Relaxed structures from a DFT study of interstitial C near the interface of SiO2 on 4H-SiC(1-100)

They can include metastable forms and reference structures, such as a clean host or a free molecule. Learned potentials proposed many of the starting structures, and made any amorphous part.

A periodic cell (C81H4O69Si112, charge -2), relaxed in r2SCAN:
266
Lattice="12.3112 0 0 0 10.0772 0 -0.1149 0.7693 25.09" pbc="T T T"
Si 7.596 5.204 0.193
Si 4.54 5.298 0.226
C 1.475 7.183 0.247
H 3.077 9.998 0.184
Si 10.712 5.166 0.334
Si 1.478 5.306 0.312
C 7.561 7.08 0.269
C 10.645 7.058 0.331
C 4.601 7.154 0.295
Si 6.103 2.675 1.14
Si 3.028 2.785 1.134
C 6.072 4.55 1.068
C 9.142 4.554 1.144
Si 3.057 7.757 1.136
Si 9.1 7.782 1.145
Si 12.239 7.763 1.129
Si 9.192 2.715 1.237
Si 12.293 2.663 1.158
C 12.28 4.553 1.159
C 3.019 4.667 1.203
Si 6.11 7.764 1.203
C 3.047 9.631 1.22
C 12.236 9.642 1.191
C 6.168 9.654 1.215
C 9.202 9.683 1.182
Si 1.498 0.194 2.037
Si 4.596 0.203 2.036
C 1.521 2.091 2.039
C 4.548 2.1 2.021
Si 7.667 0.194 2.099
Si 10.726 0.192 2.091
C 7.646 2.089 2.081
C 10.752 2.088 2.085
Si 6.094 5.216 2.891
Si 9.161 5.226 2.908
Si 12.262 5.208 2.934
C 9.163 7.117 2.931
C 12.247 7.109 2.918
Si 3.027 5.255 2.954
C 3.02 7.139 2.951
C 6.094 7.108 2.978
Si 1.5 2.711 3.816
Si 4.56 2.71 3.8
Si 7.648 2.712 3.829
Si 10.737 2.712 3.834
C 1.489 4.6 3.848
C 4.565 4.595 3.824
C 7.635 4.597 3.817
C 10.713 4.598 3.82
Si 1.479 7.748 3.813
Si 4.561 7.749 3.829
Si 7.64 7.737 3.828
Si 10.71 7.735 3.808
C 1.484 9.638 3.829
C 4.577 9.641 3.833
C 7.665 9.626 3.866
C 10.726 9.625 3.857
Si 3.03 0.185 4.703
Si 6.115 0.188 4.709
Si 9.196 0.184 4.735
Si 12.266 0.188 4.719
C 3.03 2.082 4.71
C 6.106 2.083 4.699
C 9.197 2.083 4.728
C 12.272 2.085 4.722
Si 1.485 5.231 5.613
Si 4.57 5.23 5.589
Si 7.647 5.231 5.587
Si 10.721 5.232 5.588
C 1.482 7.125 5.615
C 4.566 7.124 5.617
C 7.655 7.122 5.617
C 10.724 7.123 5.604
Si 3.027 2.708 6.472
Si 6.113 2.707 6.457
Si 9.199 2.71 6.492
Si 12.264 2.712 6.484
C 3.033 4.598 6.505
C 6.106 4.595 6.475
C 9.193 4.599 6.492
C 12.251 4.601 6.506
Si 3.03 7.745 6.493
Si 6.116 7.747 6.482
Si 9.194 7.748 6.493
Si 12.256 7.747 6.497
C 3.027 9.634 6.494
C 6.119 9.635 6.493
C 9.203 9.636 6.516
C 12.265 9.634 6.506
C 4.576 2.081 7.334
C 1.482 2.083 7.369
C 7.653 2.083 7.361
C 10.739 2.092 7.407
Si 1.49 10.266 7.377
Si 4.574 10.261 7.355
Si 7.66 10.266 7.373
Si 10.739 10.27 7.399
Si 6.111 5.228 8.235
Si 3.039 5.225 8.283
Si 9.198 5.231 8.263
Si 12.248 5.23 8.282
C 3.04 7.12 8.287
C 6.132 7.119 8.259
C 9.201 7.125 8.28
C 12.257 7.122 8.295
Si 1.476 2.702 9.129
Si 4.582 2.708 9.079
Si 7.655 2.71 9.121
C 7.645 4.598 9.105
Si 4.608 7.735 9.144
C 4.585 9.619 9.131
Si 10.741 2.718 9.188
C 1.476 4.592 9.159
C 4.597 4.596 9.175
C 10.717 4.609 9.221
Si 1.496 7.747 9.158
Si 7.664 7.751 9.155
Si 10.72 7.753 9.187
C 1.487 9.633 9.166
C 7.671 9.636 9.155
C 10.747 9.642 9.187
C 3.042 2.05 9.919
C 6.101 2.072 9.964
C 9.186 2.082 10.029
Si 3.049 10.231 10.01
Si 6.119 10.265 9.998
C -0.025 2.103 10.119
Si -0.033 10.276 10.091
Si 9.208 10.277 10.052
Si 7.641 5.238 10.846
Si 1.474 5.241 10.919
C 1.508 7.131 10.941
C 4.656 7.117 10.936
C 7.675 7.137 10.945
Si 4.641 5.223 10.98
Si 10.713 5.262 11.02
C 10.707 7.155 11.002
Si 3.03 2.705 11.61
Si 6.062 2.678 11.712
C 3.026 4.591 11.748
Si 9.203 2.688 11.795
C 9.117 4.565 11.777
Si 3.102 7.701 11.776
Si -0.036 7.77 11.817
Si 6.167 7.803 11.834
C 3.067 9.572 11.8
C 6.132 9.677 11.77
C 9.218 9.697 11.85
Si -0.022 2.761 11.931
C 6.202 4.552 11.864
C -0.051 4.656 11.936
Si 9.172 7.82 11.875
C -0.023 9.633 11.896
C 4.509 2.092 12.589
C 7.597 2.116 12.636
C 1.607 2.06 12.652
C 10.727 2.095 12.723
Si 1.567 10.234 12.694
Si 4.585 10.278 12.655
Si 7.643 10.327 12.68
Si 10.761 10.299 12.801
O 8.699 4.939 13.153
O 3.279 6.926 13.228
O 12.238 7.113 13.323
Si 7.154 4.447 13.522
Si 2.988 5.336 13.45
O 6.381 7.493 13.466
O 8.978 7.559 13.509
Si 0.082 5.514 13.617
H 10.657 2.485 13.748
O 7.303 2.834 13.891
O 2.122 2.534 13.954
Si 3.768 2.779 14.12
H 4.621 9.827 14.061
O 1.563 5.252 14.201
O 7.608 9.713 14.197
O 1.741 9.769 14.238
O 4.009 4.407 14.322
Si 7.659 8.082 14.337
O 10.851 9.855 14.382
O 11.386 5.101 14.807
O 6.672 5.126 14.869
O 4.224 2.074 15.474
O 2.842 7.763 15.68
Si 1.808 9.018 15.666
O 7.677 7.785 15.925
Si 11.228 9.397 15.896
O 0.287 8.528 15.954
O 11.083 3.057 16.39
Si 11.361 4.655 16.361
Si 6.138 5.166 16.39
O 5.1 6.408 16.435
O 10.025 8.57 16.543
Si 4.019 7.541 16.789
O 2.324 10.084 16.785
O 11.507 0.581 16.859
Si 4.229 2.835 16.904
O 5.517 3.78 16.946
O 4.677 9.038 17.022
O 2.985 3.857 17.057
O 0.473 4.905 17.134
O 10.142 5.392 17.097
Si 8.575 8.313 17.21
O 7.445 5.263 17.284
Si 11.74 2.03 17.459
O 0.99 2.399 17.676
Si 3.662 10.138 17.724
Si 1.573 3.911 17.826
O 4.22 1.575 17.921
O 7.928 9.654 17.885
Si 8.827 5.506 18.037
O 3.232 7.143 18.147
O 8.732 7.123 18.335
O 11.092 2.269 18.91
O 8.921 4.347 19.174
O 3.35 9.571 19.204
O 1.886 4.315 19.352
Si 8.215 10.166 19.439
Si 3.564 7.977 19.517
O 9.819 9.813 19.484
O 8.025 1.739 19.75
O 5.137 7.672 19.727
O 12.103 8.289 20.139
Si 8.616 3.211 20.338
O 7.256 9.21 20.352
Si 11.367 2.232 20.516
O 2.43 7.548 20.565
Si 10.966 9.393 20.566
O 11.72 0.711 20.939
Si 1.301 4.405 20.866
Si 6.225 8.027 20.914
O 0.242 3.194 21.015
O 0.549 5.838 21.003
Si 0.882 7.432 21.038
O 9.975 2.784 21.116
O 6.889 6.562 21.229
O 7.797 4.1 21.443
O 10.056 8.821 21.725
O 2.512 4.181 21.943
O 5.214 8.521 22.032
Si 7.814 5.59 22.156
O 9.265 6.365 22.216
O 0.762 8.013 22.523
Si 9.354 7.898 22.811
O 7.832 8.436 23.028
O 3.155 8.879 23.321
Si 2.778 4.532 23.511
Si 4.945 8.794 23.645
O 7.419 5.413 23.726
Si 1.607 8.817 23.662
O 0.874 10.321 23.718
O 5.027 10.491 23.702
O 4.117 5.438 23.792
O 10.546 0.877 23.879
O 7.715 0.951 23.87
O 1.469 5.425 23.901
H 10.659 5.504 24.018
O 10.418 8.152 24.014
C 6.836 8.305 24.065
Si 6.213 1.049 24.564
Si 12.042 1.033 24.557
Si 9.126 1.237 24.608
O 2.868 3.272 24.574
O -0.068 2.662 24.772
O 5.988 2.679 24.778
O 9.152 2.86 24.823

A periodic cell (C81H4O69Si112, charge -1, net moment 1 μB), relaxed in r2SCAN:
266
Lattice="12.3112 0 0 0 10.0772 0 -0.1149 0.7693 25.09" pbc="T T T"
Si 7.599 5.198 0.196
Si 4.532 5.282 0.226
C 1.482 7.183 0.237
H 3.069 10.004 0.178
Si 10.724 5.16 0.333
Si 1.479 5.303 0.308
C 7.586 7.095 0.278
C 10.669 7.051 0.332
C 4.614 7.153 0.26
Si 6.099 2.681 1.149
Si 3.025 2.783 1.13
C 6.074 4.557 1.074
C 9.138 4.562 1.136
Si 3.058 7.754 1.127
Si 9.134 7.773 1.148
Si 12.253 7.764 1.132
Si 9.186 2.717 1.234
Si 12.293 2.661 1.155
C 12.284 4.55 1.161
C 3.019 4.668 1.203
Si 6.103 7.751 1.212
C 3.047 9.627 1.211
C 6.166 9.647 1.203
C 12.235 9.644 1.188
C 9.197 9.671 1.179
Si 1.499 0.193 2.037
Si 4.591 0.203 2.035
C 1.521 2.09 2.037
C 4.546 2.1 2.019
Si 7.666 0.194 2.099
Si 10.725 0.192 2.091
C 7.641 2.089 2.08
C 10.745 2.091 2.08
Si 6.094 5.216 2.9
Si 9.163 5.229 2.913
Si 12.265 5.21 2.936
C 3.029 7.141 2.941
C 9.169 7.124 2.932
C 12.255 7.11 2.917
Si 3.028 5.255 2.956
C 6.101 7.111 2.975
Si 1.5 2.711 3.816
Si 4.558 2.71 3.804
Si 7.647 2.71 3.834
Si 10.734 2.712 3.836
C 1.49 4.601 3.847
C 4.566 4.597 3.823
C 7.636 4.597 3.816
C 10.713 4.601 3.818
Si 1.486 7.75 3.814
Si 7.646 7.74 3.838
Si 10.72 7.738 3.814
Si 4.563 7.752 3.832
C 1.486 9.639 3.826
C 4.579 9.643 3.828
C 7.663 9.629 3.863
C 10.726 9.627 3.855
Si 3.031 0.188 4.705
Si 6.114 0.19 4.714
Si 9.197 0.187 4.737
Si 12.268 0.189 4.721
C 3.028 2.084 4.71
C 6.104 2.084 4.699
C 9.195 2.085 4.727
C 12.271 2.087 4.719
Si 1.487 5.231 5.616
Si 4.571 5.23 5.593
Si 7.649 5.231 5.593
Si 10.723 5.232 5.593
C 1.488 7.126 5.611
C 4.57 7.125 5.614
C 7.66 7.122 5.616
C 10.729 7.123 5.603
Si 3.027 2.709 6.475
Si 6.113 2.708 6.462
Si 9.199 2.711 6.495
Si 12.263 2.712 6.487
C 3.034 4.599 6.504
C 6.108 4.596 6.475
C 9.194 4.599 6.491
C 12.252 4.601 6.504
Si 3.033 7.745 6.496
Si 6.119 7.748 6.486
Si 9.198 7.748 6.497
Si 12.262 7.747 6.499
C 3.03 9.635 6.491
C 6.12 9.636 6.492
C 9.204 9.637 6.514
C 12.267 9.636 6.503
C 4.575 2.082 7.334
C 1.482 2.085 7.367
C 7.653 2.084 7.361
C 10.739 2.093 7.406
Si 1.491 10.267 7.38
Si 4.576 10.263 7.358
Si 7.661 10.267 7.377
Si 10.74 10.271 7.401
Si 6.112 5.228 8.239
Si 3.04 5.227 8.287
Si 9.2 5.233 8.267
Si 12.25 5.231 8.284
C 3.044 7.122 8.285
C 6.135 7.12 8.258
C 9.204 7.126 8.279
C 12.261 7.124 8.293
Si 1.476 2.703 9.132
Si 4.583 2.708 9.083
Si 7.655 2.711 9.125
C 7.647 4.599 9.105
Si 4.611 7.736 9.148
C 4.586 9.62 9.13
Si 10.742 2.718 9.191
C 1.477 4.593 9.158
C 4.598 4.598 9.174
C 10.719 4.61 9.219
Si 1.499 7.748 9.16
Si 7.668 7.752 9.158
Si 10.723 7.754 9.19
C 1.49 9.635 9.164
C 7.673 9.637 9.154
C 10.749 9.643 9.186
C 3.042 2.052 9.918
C 6.101 2.074 9.965
C 9.187 2.083 10.029
Si 3.05 10.232 10.013
Si 6.121 10.267 10
C -0.025 2.104 10.119
Si -0.032 10.277 10.093
Si 9.209 10.278 10.055
Si 7.643 5.239 10.85
Si 1.476 5.241 10.922
C 1.51 7.132 10.941
C 4.659 7.118 10.935
C 7.677 7.137 10.944
Si 4.642 5.224 10.984
Si 10.714 5.263 11.023
C 10.709 7.156 11.002
Si 3.03 2.705 11.613
Si 6.062 2.679 11.716
C 3.028 4.592 11.748
Si 9.204 2.689 11.798
C 9.118 4.565 11.778
Si 3.104 7.702 11.777
Si -0.034 7.772 11.819
Si 6.169 7.803 11.837
C 3.068 9.573 11.8
C 6.133 9.677 11.77
C 9.219 9.698 11.849
Si -0.022 2.763 11.934
C 6.203 4.553 11.864
C -0.05 4.658 11.936
Si 9.174 7.821 11.878
C -0.022 9.634 11.894
C 4.51 2.093 12.589
C 7.598 2.116 12.637
C 1.607 2.061 12.653
C 10.728 2.095 12.724
Si 1.567 10.235 12.695
Si 4.586 10.279 12.657
Si 7.644 10.327 12.683
Si 10.762 10.3 12.804
O 8.7 4.941 13.152
O 3.281 6.926 13.228
O 12.24 7.116 13.323
Si 7.156 4.448 13.526
Si 2.989 5.336 13.454
O 6.382 7.491 13.466
O 8.979 7.559 13.51
Si 0.082 5.517 13.62
H 10.658 2.486 13.749
O 7.304 2.835 13.891
O 2.122 2.535 13.953
Si 3.768 2.778 14.123
H 4.622 9.825 14.062
O 1.563 5.253 14.2
O 7.609 9.712 14.198
O 1.737 9.766 14.236
O 4.011 4.406 14.322
Si 7.66 8.08 14.339
O 10.847 9.853 14.381
O 11.382 5.105 14.807
O 6.676 5.127 14.873
O 4.223 2.069 15.474
O 2.834 7.76 15.675
Si 1.799 9.015 15.664
O 7.673 7.783 15.927
Si 11.222 9.397 15.898
O 0.279 8.525 15.952
O 11.082 3.057 16.384
Si 11.356 4.655 16.36
Si 6.133 5.163 16.391
O 5.094 6.406 16.431
O 10.015 8.578 16.55
Si 4.012 7.536 16.781
O 2.315 10.082 16.782
O 11.505 0.58 16.861
Si 4.225 2.832 16.904
O 5.513 3.778 16.947
O 4.668 9.033 17.024
O 2.98 3.853 17.052
O 0.468 4.906 17.132
O 10.134 5.384 17.101
Si 8.567 8.31 17.215
O 7.434 5.264 17.294
Si 11.735 2.031 17.455
O 0.983 2.401 17.684
Si 3.652 10.137 17.719
Si 1.569 3.912 17.821
O 4.213 1.572 17.922
O 7.907 9.642 17.9
Si 8.819 5.503 18.039
O 3.225 7.133 18.141
O 8.729 7.121 18.341
O 11.078 2.268 18.905
O 8.909 4.35 19.187
O 3.336 9.566 19.2
O 1.884 4.321 19.347
Si 8.197 10.164 19.446
Si 3.548 7.973 19.503
O 9.801 9.808 19.495
O 5.122 7.677 19.734
O 8.012 1.735 19.76
O 12.107 8.288 20.125
Si 8.613 3.205 20.339
O 7.234 9.219 20.379
Si 11.363 2.231 20.507
Si 10.97 9.393 20.549
O 2.43 7.542 20.567
O 11.719 0.709 20.931
Si 1.296 4.402 20.856
Si 6.218 8.012 20.903
O 0.238 3.191 21.01
O 0.543 5.835 21.006
Si 0.879 7.427 21.025
O 9.972 2.776 21.118
O 6.919 6.564 21.207
O 7.798 4.087 21.462
O 10.082 8.8 21.72
O 2.507 4.177 21.938
Si 7.816 5.582 22.144
O 5.221 8.423 22.078
O 9.278 6.34 22.234
O 0.761 8.011 22.514
Si 9.405 7.871 22.804
O 7.871 8.418 23.034
O 3.138 8.927 23.309
Si 2.774 4.525 23.502
Si 4.871 8.827 23.627
O 7.373 5.466 23.715
Si 1.586 8.825 23.652
O 0.861 10.325 23.712
O 5.048 10.496 23.691
O 4.116 5.431 23.792
O 7.707 0.945 23.872
O 10.538 0.875 23.88
O 1.47 5.423 23.899
H 10.666 5.496 24.018
O 10.444 8.15 24.018
C 6.93 8.371 24.061
Si 12.035 1.038 24.555
Si 6.212 1.08 24.564
Si 9.122 1.235 24.606
O 2.867 3.269 24.572
O -0.075 2.664 24.769
O 5.984 2.699 24.776
O 9.137 2.857 24.821

A periodic cell (C81H4O69Si112, charge -1, net moment 1 μB), relaxed in r2SCAN:
266
Lattice="12.3112 0 0 0 10.0772 0 -0.1149 0.7693 25.09" pbc="T T T"
Si 7.621 5.202 0.182
Si 4.517 5.303 0.182
C 7.703 7.102 0.19
C 1.473 7.195 0.217
C 4.589 7.212 0.155
H 3.014 10.051 0.186
Si 1.461 5.308 0.307
C 10.752 7.005 0.341
Si 10.729 5.121 0.364
Si 3.007 2.802 1.138
C 9.13 4.526 1.125
C 6.063 4.615 1.061
Si 3.037 7.782 1.118
Si 6.144 7.802 1.054
Si 9.201 7.765 1.148
Si 6.051 2.736 1.163
Si 9.165 2.654 1.157
Si 12.287 2.662 1.168
C 12.297 4.544 1.185
C 3.018 4.696 1.188
Si 12.263 7.77 1.17
C 3.021 9.65 1.209
C 6.126 9.691 1.153
C 9.159 9.652 1.188
C 12.217 9.651 1.188
Si 1.473 0.206 2.044
Si 4.569 0.227 2.034
C 4.519 2.128 2.043
Si 7.644 0.206 2.065
Si 10.688 0.196 2.07
C 1.515 2.099 2.052
C 7.604 2.1 2.05
C 10.727 2.09 2.065
Si 6.098 5.248 2.874
Si 9.168 5.211 2.899
Si 12.273 5.215 2.947
Si 3.031 5.269 2.949
C 6.126 7.146 2.863
C 9.206 7.109 2.925
C 12.279 7.116 2.942
C 3.039 7.156 2.917
Si 1.498 2.719 3.825
Si 4.55 2.729 3.816
Si 7.635 2.718 3.808
Si 10.725 2.711 3.819
C 1.5 4.61 3.85
C 4.572 4.621 3.813
C 7.629 4.608 3.8
C 10.717 4.599 3.815
Si 10.733 7.742 3.82
Si 1.5 7.761 3.821
Si 4.588 7.771 3.784
Si 7.66 7.75 3.791
C 1.484 9.648 3.83
C 7.649 9.639 3.84
C 10.72 9.632 3.846
C 4.575 9.657 3.817
Si 3.03 0.199 4.704
Si 6.112 0.199 4.704
Si 9.187 0.192 4.719
Si 12.259 0.194 4.716
C 3.025 2.095 4.72
C 6.099 2.094 4.695
C 9.183 2.091 4.711
C 12.263 2.092 4.715
Si 1.494 5.238 5.617
Si 4.576 5.242 5.584
Si 7.648 5.237 5.577
Si 10.725 5.234 5.588
C 1.501 7.132 5.612
C 4.584 7.138 5.579
C 7.659 7.13 5.582
C 10.736 7.125 5.606
Si 3.027 2.716 6.48
Si 6.113 2.715 6.457
Si 9.195 2.714 6.482
Si 12.261 2.715 6.482
C 3.041 4.607 6.503
C 6.109 4.603 6.468
C 9.192 4.604 6.482
C 12.256 4.605 6.501
Si 3.046 7.753 6.485
Si 6.125 7.756 6.467
Si 9.197 7.752 6.482
Si 12.267 7.751 6.498
C 3.032 9.641 6.488
C 6.119 9.643 6.484
C 9.2 9.641 6.502
C 12.266 9.639 6.5
C 4.577 2.087 7.335
C 1.48 2.089 7.368
C 7.652 2.088 7.357
C 10.735 2.096 7.399
Si 1.491 10.271 7.377
Si 4.578 10.268 7.356
Si 7.66 10.271 7.369
Si 10.737 10.274 7.393
Si 6.114 5.232 8.232
C 6.137 7.125 8.245
Si 3.044 5.231 8.285
Si 9.199 5.235 8.258
Si 12.252 5.233 8.28
C 3.052 7.125 8.278
C 9.202 7.128 8.268
C 12.265 7.126 8.291
Si 1.475 2.704 9.133
Si 4.585 2.711 9.084
Si 7.655 2.713 9.121
C 7.647 4.601 9.1
Si 4.615 7.738 9.144
C 4.588 9.623 9.128
C 7.672 9.639 9.149
Si 10.741 2.718 9.186
C 1.479 4.595 9.157
C 4.601 4.6 9.173
C 10.719 4.611 9.213
Si 1.504 7.749 9.157
Si 7.668 7.754 9.151
Si 10.722 7.754 9.184
C 1.491 9.636 9.163
C 10.747 9.643 9.181
C 3.042 2.053 9.92
C 6.102 2.075 9.964
C 9.187 2.083 10.026
Si 3.051 10.232 10.012
Si 6.122 10.268 9.998
C -0.026 2.103 10.118
Si -0.032 10.275 10.091
Si 9.209 10.277 10.051
Si 7.644 5.238 10.845
Si 1.477 5.239 10.922
C 1.512 7.13 10.94
C 4.66 7.117 10.936
C 7.676 7.137 10.942
Si 4.643 5.223 10.984
Si 10.714 5.26 11.018
C 10.707 7.154 10.998
Si 3.029 2.702 11.616
Si 6.063 2.678 11.715
Si 9.205 2.686 11.795
C 3.029 4.591 11.751
C 9.12 4.562 11.774
Si 3.105 7.701 11.78
Si -0.036 7.766 11.817
Si 6.17 7.803 11.838
C 3.069 9.572 11.8
C 6.134 9.677 11.769
C 9.217 9.695 11.847
Si -0.022 2.756 11.935
C 6.205 4.552 11.863
C -0.051 4.652 11.935
Si 9.172 7.818 11.88
C -0.023 9.629 11.896
C 4.511 2.092 12.592
C 7.599 2.115 12.634
C 1.607 2.05 12.66
C 10.727 2.089 12.726
Si 1.567 10.221 12.703
Si 4.587 10.278 12.656
Si 7.644 10.326 12.681
Si 10.758 10.292 12.805
O 8.703 4.942 13.148
O 3.278 6.93 13.237
O 12.232 7.105 13.322
Si 7.16 4.446 13.521
Si 2.988 5.337 13.456
O 6.382 7.495 13.47
O 8.973 7.561 13.515
Si 0.077 5.507 13.621
H 10.654 2.483 13.75
O 7.309 2.834 13.889
O 2.122 2.526 13.96
Si 3.768 2.776 14.127
H 4.622 9.823 14.061
O 1.561 5.25 14.2
O 1.74 9.716 14.236
O 7.608 9.717 14.199
O 4.008 4.404 14.327
Si 7.657 8.086 14.349
O 10.83 9.83 14.381
O 11.385 5.084 14.812
O 6.677 5.121 14.869
O 4.219 2.069 15.482
Si 1.78 8.987 15.678
O 2.81 7.725 15.757
O 7.663 7.801 15.942
Si 11.201 9.39 15.904
O 0.255 8.506 15.96
O 11.053 3.062 16.433
Si 11.352 4.654 16.373
Si 6.139 5.154 16.388
O 5.115 6.41 16.427
O 9.98 8.623 16.596
O 11.516 0.584 16.835
Si 4.034 7.526 16.82
O 2.3 10.075 16.776
Si 4.218 2.831 16.912
O 5.506 3.777 16.952
O 2.975 3.853 17.067
O 0.468 4.904 17.138
O 10.14 5.407 17.107
O 4.662 9.035 17.054
O 7.444 5.248 17.286
Si 8.535 8.312 17.256
Si 11.724 2.016 17.474
O 0.973 2.393 17.682
Si 3.627 10.136 17.725
Si 1.559 3.901 17.827
O 4.193 1.568 17.93
Si 8.822 5.493 18.045
O 7.832 9.595 17.998
O 3.362 7.092 18.229
O 8.71 7.106 18.36
O 11.08 2.181 18.935
O 8.913 4.326 19.179
O 3.282 9.566 19.202
O 1.858 4.289 19.361
Si 8.142 10.161 19.527
Si 3.509 7.993 19.575
O 9.73 9.792 19.581
O 7.961 1.736 19.779
O 5.018 7.796 20.092
O 12.058 8.259 20.055
Si 8.591 3.198 20.345
Si 11.329 2.158 20.544
O 2.34 7.518 20.553
O 7.196 9.277 20.55
Si 10.91 9.313 20.592
Si 1.247 4.356 20.861
O 0.22 3.119 21.024
O 0.474 5.783 20.984
Si 0.786 7.38 20.977
O 11.649 10.711 21
O 9.942 2.749 21.12
Si 6.243 8.055 21.123
O 7.016 6.64 21.297
O 7.759 4.092 21.439
O 10.078 8.547 21.697
O 2.462 4.16 21.945
Si 7.87 5.555 22.179
O 9.379 6.169 22.279
O 0.646 7.984 22.454
O 5.512 8.382 22.527
Si 9.597 7.68 22.948
O 2.933 8.934 23.096
Si 2.739 4.526 23.5
Si 1.392 8.809 23.616
Si 4.462 8.944 23.61
O 7.344 5.442 23.72
O 0.804 10.336 23.699
O 7.456 1.199 23.814
O 4.086 5.439 23.762
O 8.831 9.443 23.791
O 4.86 10.529 23.755
O 10.55 0.957 23.853
O 1.448 5.444 23.893
C 8.142 8.264 23.916
O 10.865 7.909 23.994
H 10.676 5.384 24.078
Si 8.994 1.011 24.475
Si 11.99 1.076 24.555
Si 6.044 1.222 24.555
O 2.834 3.283 24.581
O -0.037 2.688 24.782
O 9.088 2.713 24.805
O 5.741 2.812 24.78
